r2SCAN+rVV10 gives Rb3CeSb2Te6 (C2/m, No. 12) a ⟨V_Bader⟩(Rb) of 30.3 Å³, a ⟨V_Bader⟩(Ce) of 23.3 Å³, a ⟨V_Bader⟩(Sb) of 25.6 Å³ and a ⟨V_Bader⟩(Te) of 48.3 Å³.
r2SCAN + SOC predicts that C6H6N2O5 (P-1, No. 2) has a valence-band spin splitting Δ_v of 0.00 meV, a spin-splitting coefficient α_VB of 0.00 eV Å, a SOC-induced conduction-band spin splitting of 0.00 meV and a SOC-induced spin-splitting parameter α (conduction band) of 0.00 eV Å.
HSE06 predicts that C15H10F3N5O2 (P-1, No. 2) has a calculated band-gap energy of 2.5 eV.
r2SCAN+rVV10 predicts that CdAl2Te2Se2 (P1) has an energy above hull (E_hull) of 18 meV atom⁻¹, a cohesive energy E_c of 3.49 eV per atom, a ρ of 4.75 g/cm^3 and an energy of formation including the spin-orbit interaction of -0.734 eV per atom.
r2SCAN+rVV10 predicts that C17H18BrO2P (P-1, No. 2) has a minimum H–O interatomic distance of 0.98 angstrom, a minimum C–H interatomic distance of 1.08 angstrom, a first-neighbor distance r(C–C) of 1.33 angstrom, a minimum C–O interatomic distance of 1.42 angstrom, a minimum P–O interatomic distance of 1.50 angstrom and a minimum C–Br interatomic distance of 1.93 angstrom.
r2SCAN+rVV10 gives Cs2CeBr4Cl2 (C2/m) a calculated smallest direct gap of 1.44 eV.
r2SCAN+rVV10 gives Na2TlScBr6 (R3, No. 146) an in-plane (ab) hole effective mass of 2.6 m_e and a hole mass parallel to the c-axis of 6.2 m_e.
r2SCAN+U gives GeMoO4 (I4_1md, No. 109) an O 2p electron count per atom (filled states) of 5.0 and a centroid of the occupied O 2p PDOS (E_VBM = 0) of -4.40 eV.
r²SCAN predicts that Mg2Ni3Ir (R-3m, No. 166) has an abs(C_Q) for Ni of 5.95 MHz and a highest nuclear quadrupole resonance frequency of nickel of 3.31 MHz.
r²SCAN predicts that Ca2Pt6AlB (R-3m, No. 166) has an imaginary part of the interband dielectric function at 3 eV of 14 and an imaginary part of the interband dielectric function at 5 eV of 5.6.
r2SCAN+rVV10 gives Rb3CeSc2Se6 (C2/m, No. 12) an effective mass of electrons of 0.86 m_e.
r²SCAN predicts that GdOsB2 (Pnma, No. 62) has a ⟨V_Bader⟩(Gd) of 14.7 Å³, a ⟨V_Bader⟩(Os) of 18.2 Å³ and a ⟨V_Bader⟩(B) of 8.8 Å³.
r²SCAN gives Sr2ZrNbO6 (P4/mmm) a PDOS(E_F) of strontium 4d orbitals per eV per atom of Sr of 0.026, a PDOS(E_F) of zirconium 4d orbitals per eV per atom of Zr of 0.12, a PDOS(E_F) of niobium 4d orbitals per eV per atom of Nb of 0.95 and a PDOS(E_F) of oxygen 2p orbitals per eV per atom of O of 0.031.
r²SCAN gives Mn3FeIr12 (P4/mmm, No. 123) a magnetic moment at the Fe site of 3.20 μ_B.
r2SCAN+U gives BaMnO(BO3) (Pnma, No. 62) an O 2p electron count per atom (filled states) of 5.1 and a centroid of the occupied O 2p PDOS (E_VBM = 0) of -3.38 eV.
r2SCAN+rVV10 predicts that C4H7CdIN2OS2 (P2_1/c, No. 14) has an effective mass of electrons of 3.70 m_e.